compound; space group; observed; theory; remark; result
cubic SrMn₇O₁₂; Im3̄; -; r2SCAN+U; -; V/N 10.2 Å^3/atom
Zn4BeS5; I-4m2; -; HSE06; -; calculated direct band gap 3.81 eV
Cu6I5Br; Cm; -; r2SCAN+rVV10; -; E_f -0.19 eV per atom
monoclinic NaV₂O₄; C2/c; -; r2SCAN+U; the magnetic order is undecided; net spin moment 0.43 μ_B/atom
rhombohedral V₃MoO₆; R3; -; r2SCAN+U; -; "largest site-resolved magnetic moment 1.61 μB; volume magnetization μ0M 0.00 T; E(lowest non-FM order) − E(FM) -63.7 meV per magnetic atom"
rhombohedral molybdenum trifluoride; R3̄c; -; r2SCAN+U; -; calculated band gap 4.34 eV
orthorhombic Ag₂SnTeS₂; Cmc2₁; -; r2SCAN+rVV10; -; net spin moment 0.00 μ_B/atom
cubic Li₂CuSb; F4̄3m; -; r2SCAN+rVV10; -; "modulus of rigidity 41 GPa; modulus of elasticity 100 GPa"
monoclinic Nb₂MoO₆; P2/c; -; r2SCAN+U; -; V/N 11.9 Å^3/atom
tetragonal TaNi₉Sb₂; P4/mmm; -; r2SCAN; -; "calculated density 10.61 g/cm³; energy relative to the most stable decomposition products 30 meV per atom; cohesive energy 4.75 eV per atom; density of states at the Fermi level 0.46 per eV per atom"
orthorhombic MnAl₆(100) surface; -; -; r2SCAN; -; work function φ 3.94 eV
orthorhombic Mo₃Mn₃B₈; Pmm2; -; r2SCAN; -; E_f -0.44 eV per atom
monoclinic Y₂PtSi₂; C2/m; -; r2SCAN; -; E_f -1.12 eV per atom
cubic GaAl₃As₄; P4̄3m; -; r2SCAN; -; incompressibility 75 GPa
chalcopyrite copper aluminum disulfide; -; band gap 3.49 eV (chalcopyrite, direct); HSE06; -; calculated direct band gap 3.17 eV
orthorhombic Sr₄Mn₃O₁₀; Cmce; -; r2SCAN+U; -; "calculated density 5.24 g/cm³; energy relative to the most stable decomposition products 4 meV per atom"